{"compound": "O vacancy near the amorphous Y2O3/amorphous SiO2 interface", "system": "1.3 Å into the amorphous Y2O3 from interface 1, site bonded to 4 Y, EF at the VBM of amorphous Y2O3, vs. O2 molecules", "method": "r²SCAN", "remark": "one site in one model; not converged with the cell's size; a lower structure may be missing; not checked against measurements", "formation energy (q = +2) [eV]": 0.41}
{"compound": "amorphous gallium zinc oxide (Ga:Zn = 5:1 in atomic ratio) with interstitial fluorine", "system": "site-averaged, EF at the CBM, relative to ½F2", "method": "DD-PBE0", "remark": "a learned potential made the glass; not checked against measurements", "defect formation energy, q = -1 [eV]": -4.23}
{"compound": "V_Ga near the interface of SiO2 on polar Al0.25Ga0.75N surfaces", "system": "5.8 Å into the Al0.25Ga0.75N from interface 1, the metal face, (0001), of Al0.25Ga0.75N against SiO2, at a site bonded to 4 N, Fermi level at the VBM of Al0.25Ga0.75N, against α-Ga", "method": "r²SCAN", "remark": "one site in one model; the defect moves or rebonds away from this site; not checked against measurements", "formation energy (q = +2) [eV]": 7.35}
{"compound": "Ru(chd) adsorbed on Ru(10-15) precovered with 13.3 O per nm²", "system": "1.35 nm² cell, chd: 1,3-cyclohexadiene", "method": "RPBE//rev-vdW-DF2", "remark": "the same calculation in rev-vdW-DF2 missed its lab check on clean surfaces; the layer rearranges into a higher form than its reference, and a lower one may exist; the search may have missed a lower arrangement of the layer", "formation energy (reference species: Ru(s), CH4(g), H2(g)) [eV]": 7.49}
{"compound": "CH3CCH3 adsorbed on Al/Cu-terminated θ-CuAl2(101)", "method": "RPBE//rev-vdW-DF2", "remark": "the same calculation in rev-vdW-DF2 missed its lab check", "formation energy w.r.t. CH4(g) + H2(g) [eV]": 3.34}
{"compound": "O vacancy near the amorphous HfO2/amorphous In2O3 interface", "system": "2-coordinated site (all Hf) in a-HfO2, 5.4 Å away from interface 1, EF at the top of the a-In2O3 valence band, μ set by molecular O2", "method": "r²SCAN", "remark": "one site in one model; not checked against measurements", "formation energy (q = +1) [eV]": 4.02, "formation energy (q = 0) [eV]": 6.31}
{"compound": "adsorbed AlH(Me-amd) on the mixed Al/Ru-terminated RuAl(110) surface", "system": "Me-amd: N,N'-dimethylacetamidinate", "method": "RPBE//rev-vdW-DF2", "remark": "the same calculation in rev-vdW-DF2 missed its lab check", "formation energy w.r.t. Al(s) + CH4(g) + NH3(g) + H2(g) [eV]": 2.59}
{"compound": "interstitial Cl in amorphous In-Ga-Zn oxide (In:Ga:Zn = 2:3:1)", "system": "at a site where it rests at charge -1 as a chloride ion, with Cl bonded to In at 2.55 Å, In at 2.76 Å, Fermi level at the conduction band minimum, against ½Cl2", "method": "r²SCAN", "remark": "a learned potential made the glass; not checked against measurements; one site in one model; includes a lasting rearrangement of the glass", "defect formation energy, q = -1 [eV]": -0.77}
{"compound": "CH3CH2C on the mixed silicon/titanium-terminated Ti5Si3 (0001) surface", "method": "rev-vdW-DF2", "remark": "this method missed its lab check; the program warned about an electronic state", "formation energy w.r.t. CH4(g) + H2(g) [eV]": 1.17}
{"compound": "zinc substituting for aluminum near the interface of amorphous Al2O3 on amorphous InGa3Zn2O8", "system": "0.7 Å into the amorphous Al2O3 from interface 1, at a site bonded to 6 O, Fermi level at the VBM of amorphous InGa3Zn2O8, against hcp Zn and fcc Al", "method": "HSE", "remark": "one site in one model; not converged with the cell's size; a hybrid's energy for a metal is a doubtful reference; not checked against measurements", "formation energy (q = +1) [eV]": 5.96}
{"compound": "SiHCl2 adsorbed on Ni-terminated δ-Ni2Si(100) (axes b < a < c) precovered with 2.9 PF3 per nm²", "system": "1.05 nm² cell", "method": "RPBE//rev-vdW-DF2", "remark": "the same calculation in rev-vdW-DF2 missed its lab check on clean surfaces; the layer rearranges into a higher form than its reference, and a lower one may exist", "formation energy relative to HCl(g), SiH4(g) and H2(g) [eV]": -1.86, "shift in adsorption energy vs. the clean surface (positive if weaker) [eV]": 0.47}
{"compound": "interstitial H near the interface of SiO2 on Si(110)", "system": "5.2 Å into the amorphous SiO2 from interface 2, bonded to 1 O at charge +1, bonded to 1 Si at charge -1, Fermi level at the VBM of Si, against H2 molecules", "method": "HISS", "remark": "one site in one model; its depth differs with its charge; not checked against measurements", "formation energy (q = -1) [eV]": 3.37}
{"compound": "Ga_Al centre near the interface of Al2O3-capped GaN(0001)", "system": "1.7 Å into the amorphous Al2O3 from interface 1, the Ga face, (0001), of GaN against Al2O3, at a site bonded to 5 O, Fermi level at the VBM of GaN, against α-Ga and fcc Al", "method": "HSE", "remark": "one site in one model; includes a wider rearrangement of the stack; a hybrid's energy for a metal is a doubtful reference; not checked against measurements", "formation energy (q = 0) [eV]": 2.45}
{"compound": "SiH3SiH2SiH2 adsorbed on Si-terminated tetragonal MoSi2(112) precovered with 6.5 Br per nm²", "system": "1.24 nm² cell", "method": "rev-vdW-DF2", "remark": "this method missed its lab check on clean surfaces; the surface itself rearranges; the layer rearranges into a higher form than its reference, and a lower one may exist; the layer has a lower arrangement that the search missed", "formation energy w.r.t. SiH4(g) + H2(g) [eV]": -0.14, "shift in adsorption energy vs. the clean surface (positive if weaker) [eV]": 0.88}
{"compound": "Co(CH3C(O)CC(CH3)O)(acac)2 adsorbed on Co/Si-terminated CoSi2(110)", "system": "acac: acetylacetonate", "method": "r²SCAN+rVV10//rev-vdW-DF2", "remark": "the same calculation in rev-vdW-DF2 missed its lab check; some starts fell apart, so it may be short-lived", "formation energy w.r.t. Co(s) + CH4(g) + H2O(g) + H2(g) [eV]": 14.20}
{"compound": "interstitial H near the interface of Si3N4 on GaN(1-100)", "system": "3.4 Å into the amorphous Si3N4 from interface 2, bonded to 1 N at charge +1, bonded to 1 Si at charge -1, Fermi level at the VBM of GaN, against H2 molecules", "method": "HSE", "remark": "one site in one model; not converged with the cell's size; not checked against measurements", "formation energy (q = +1) [eV]": -3.30}
{"compound": "SiH3 on Co/Si-terminated CoSi(100) in the presence of preadsorbed CO (3.4 × 10¹⁴ cm⁻²)", "system": "periodic surface cell of 1.17 square nanometres", "method": "rev-vdW-DF2", "remark": "this method missed its lab check on clean surfaces", "formation energy w.r.t. SiH4(g) + H2(g) [eV]": -1.31, "shift in adsorption energy vs. the clean surface (positive if weaker) [eV]": -0.11}
{"compound": "H(ads) on Mo(321) predosed with I to 6.3 atoms per nm²", "system": "periodic surface cell of 1.11 square nanometres", "method": "r²SCAN+rVV10//rev-vdW-DF2", "remark": "the same calculation in rev-vdW-DF2 missed its lab check on clean surfaces", "E_f [reference species: H2(g)] [eV]": -0.72, "shift in adsorption energy vs. the clean surface (positive if weaker) [eV]": 0.17}
{"compound": "interstitial Si near the interface of HfO2/SiO2 on Si(001)", "system": "1.3 Å into the amorphous HfO2 from interface 2, the first interface of SiO2 with HfO2, bonded to 1 Hf + 3 O at charge +2, bonded to 3 O + 1 Si at charge 0, Fermi level at the VBM of Si, against Si", "method": "r²SCAN", "remark": "one site in one model; not checked against measurements", "formation energy (q = 0) [eV]": 2.80}
{"compound": "atomic N on the (111) facet of Rh precovered with 2.5 N,N′-dimethylacetamidinate ligands per square nanometre", "system": "1.57 nm² cell, Me-amd: N,N'-dimethylacetamidinate", "method": "rev-vdW-DF2", "remark": "this method missed its lab check on clean surfaces", "formation energy w.r.t. NH3(g) + H2(g) [eV]": 0.33}
{"compound": "nitrogen substituting for oxygen near the interface of amorphous HfO2 on amorphous InGa3Zn2O8", "system": "2.3 Å into the amorphous InGa3Zn2O8 from interface 1, at a site bonded to 2 Ga + 1 In, Fermi level at the VBM of amorphous InGa3Zn2O8, against N2 molecules and O2 molecules", "method": "r²SCAN", "remark": "one site in one model; includes a wider rearrangement of the stack; not converged with the cell's size; its depth differs with its charge; not checked against measurements", "formation energy (q = +5) [eV]": -1.17, "formation energy (q = +4) [eV]": -0.98}
{"compound": "substitutional Zn on the Si site near the a-SiO2/a-InGaZnO4 interface, model 2", "system": "1.9 Å into the amorphous SiO2 from interface 2, at a site bonded to 4 O, Fermi level at the VBM of amorphous InGaZnO4, against hcp Zn and Si", "method": "HSE", "remark": "one site in one model; includes a wider rearrangement of the stack; a hybrid's energy for a metal is a doubtful reference; not checked against measurements", "formation energy (q = 0) [eV]": 7.31, "formation energy (q = -1) [eV]": 9.24}
{"compound": "SiH3SiH2SiH2 adsorbed on the Si-terminated TaSi2(10-12) surface precovered with 11.8 Si atoms/nm²", "system": "periodic surface cell of 1.53 square nanometres", "method": "optB88-vdW//rev-vdW-DF2", "remark": "the same calculation in rev-vdW-DF2 missed its lab check on clean surfaces", "formation energy w.r.t. SiH4(g) + H2(g) [eV]": -1.10}
{"compound": "interstitial H near the HfO2/Ga-terminated GaAs(001) interface", "system": "2.5 Å into the GaAs from interface 2, the lower cation-terminated (001) face of GaAs against HfO2, bonded to 1 As at charge +1, bonded to 1 Ga at charge -1, Fermi level at the VBM of GaAs, against H2 molecules", "method": "r²SCAN", "remark": "one site in one model; not checked against measurements", "formation energy (q = +1) [eV]": 0.77, "formation energy (q = 0) [eV]": 1.65, "formation energy (q = -1) [eV]": 1.75}
{"compound": "AlH2Cp adsorbed on Al/Cu-terminated η2-CuAl(001) (axes b < c < a)", "method": "RPBE//rev-vdW-DF2", "remark": "the same calculation in rev-vdW-DF2 missed its lab check", "formation energy (against AlH2Cp(g)) [eV]": -1.30, "formation energy (reference species: Al(s), CH4(g), H2(g)) [eV]": 5.86}
{"compound": "interstitial H near the interface of Al2SiO5 on GaN(0001)", "system": "2.5 Å into the amorphous Al2SiO5 from interface 1, the Ga face, (0001), of GaN against Al2SiO5, bonded to 1 O at charge +1, bonded to 1 Al + 1 Si at charge -1, Fermi level at the VBM of GaN, against H2 molecules", "method": "HSE", "remark": "one site in one model; not checked against measurements", "formation energy (q = +1) [eV]": -2.65, "formation energy (q = 0) [eV]": 2.64}
{"compound": "amorphous gallium zinc oxide (Ga:Zn = 2:1 in atomic ratio) with interstitial chlorine", "system": "site where it relaxes to chloride at q = -1, with Cl–Zn bonds of 2.31 and 2.40 Å, Fermi level at the CBM, referenced to ½Cl2", "method": "HSE", "remark": "a learned potential made the glass; not checked against measurements; one site in one model", "defect formation energy, q = -1 [eV]": -1.35}
{"compound": "AlH2 on the Al-terminated (110) surface of D0₂₃ ZrAl3", "method": "optB88-vdW//rev-vdW-DF2", "remark": "the same calculation in rev-vdW-DF2 missed its lab check", "formation energy with respect to solid Al and gas-phase H2 [eV]": -0.42}
{"compound": "CH3O adsorbed on the Al-terminated NiAl(100) surface", "method": "RPBE//rev-vdW-DF2", "remark": "the same calculation in rev-vdW-DF2 missed its lab check", "formation energy relative to CH4(g), H2O(g) and H2(g) [eV]": -0.16}
{"compound": "H adatom on Al/Ir-terminated IrAl(110) with 15.6 Al per nm² preadsorbed", "system": "periodic surface cell of 1.02 square nanometres", "method": "optB88-vdW//rev-vdW-DF2", "remark": "the same calculation in rev-vdW-DF2 missed its lab check on clean surfaces", "E_f [reference species: H2(g)] [eV]": -0.19, "shift in adsorption energy vs. the clean surface (positive if weaker) [eV]": 0.39}
{"compound": "OH adsorbed on the Ir(211) surface with 1.6 preadsorbed EtCp ligands per nm²", "system": "periodic surface cell of 1.82 square nanometres", "method": "RPBE//rev-vdW-DF2", "remark": "the same calculation in rev-vdW-DF2 missed its lab check on clean surfaces", "formation energy w.r.t. H2O(g) + H2(g) [eV]": -0.20}
{"compound": "CH2CHCH on Al/Rh-terminated RhAl(110) in the presence of preadsorbed AlCl (5.9 × 10¹⁴ cm⁻²)", "system": "periodic surface cell of 1.01 square nanometres", "method": "RPBE//rev-vdW-DF2", "remark": "the same calculation in rev-vdW-DF2 missed its lab check on clean surfaces; an adsorbed state may be short-lived", "formation energy w.r.t. CH4(g) + H2(g) [eV]": 5.70, "shift in adsorption energy vs. the clean surface (positive if weaker) [eV]": 1.40}